## ordered Ba$_{0.5}$Sr$_{0.5}$As (space group P-62m)
r2SCAN+rVV10 results
phonon free energy F$_{ph}$(50 K): 20 meV per atom
phonon free energy F$_{ph}$(100 K): 14 meV per atom
phonon free energy F$_{ph}$(200 K): -12 meV per atom
phonon free energy F$_{ph}$(298 K): -51 meV per atom
phonon free energy F$_{ph}$(600 K): -212 meV per atom
phonon free energy F$_{ph}$(1000 K): -486 meV per atom

## cobalt pyroborate (space group P-1)
r2SCAN+U results
phonon free energy F$_{ph}$(50 K): 98 meV per atom
phonon free energy F$_{ph}$(100 K): 97 meV per atom
phonon free energy F$_{ph}$(200 K): 91 meV per atom
phonon free energy F$_{ph}$(298 K): 78 meV per atom
phonon free energy F$_{ph}$(600 K): 8 meV per atom
phonon free energy F$_{ph}$(1000 K): -135 meV per atom

## CuCoV4O12 (space group P1)
r2SCAN+U results
phonon free energy F$_{ph}$(50 K): 73 meV per atom
phonon free energy F$_{ph}$(100 K): 71 meV per atom
phonon free energy F$_{ph}$(200 K): 61 meV per atom
phonon free energy F$_{ph}$(298 K): 44 meV per atom
phonon free energy F$_{ph}$(600 K): -44 meV per atom
phonon free energy F$_{ph}$(1000 K): -214 meV per atom

## beta-ferric oxide
r2SCAN+U results
phonon free energy F$_{ph}$(50 K): 67 meV per atom
phonon free energy F$_{ph}$(100 K): 66 meV per atom
phonon free energy F$_{ph}$(200 K): 59 meV per atom
phonon free energy F$_{ph}$(298 K): 45 meV per atom
phonon free energy F$_{ph}$(600 K): -35 meV per atom
phonon free energy F$_{ph}$(1000 K): -196 meV per atom